When rhombohedral Ce15B8N25 [R-3c] is calculated with PBE0, the net magnetic moment is 0.19 μB per atom.
When orthorhombic Fe7C3 [Pnma] is calculated with vdW-DF2, the net magnetic moment is 1.24 μB per atom.
When YBCO-124 (Ba2YCu4O8) is calculated with DFT (PBEsol), the net magnetic moment is 0.00 μB per atom.
We ran vdW-DF-cx on B19 TiPd [Pmma] and found that its net magnetic moment is 0.00 μB per atom.
When cubic TiNiSb [F-43m] is calculated with RPBE, the net magnetic moment is 0.00 μB per atom.
We ran revTPSS on tetragonal dimanganese antimonide and found that its net magnetic moment is 0.49 μB per atom. When Mn2Sb (P4/nmm) is measured, the saturation moment per atom is 0.624 μB.
We ran PBE+D3 on orthorhombic Rh2Si [Pnma] and found that its net magnetic moment is 0.00 μB per atom.
We ran AM05 on monoclinic hexavanadium tridecaoxide [C2/m] (remark: in its own antiferromagnetic order) and found that its net magnetic moment is 0.00 μB per atom.
We ran r2SCANh on cubic EuOs4Sb12 [Im-3] (remark: in its own antiferromagnetic order) and found that its net magnetic moment is 0.00 μB per atom. Measurements on it find a saturation moment per atom of 0.353 μB (filled skutterudite, single crystal, printed per Eu).
We ran r2SCANh on MnP-type IrSi [Pnma] and found that its net magnetic moment is 0.00 μB per atom.
We ran revTPSS on orthorhombic chromium(III) oxychloride [Pmmn] (remark: it relaxed far from the starting structure; in its own antiferromagnetic order) and found that its net magnetic moment is 0.00 μB per atom.
When half-Heusler MnPtSn [F-43m] is calculated with DFT (PBE), the net magnetic moment is 1.22 μB per atom. As measured, it has a saturation moment per atom of 1.17 μB (ground state).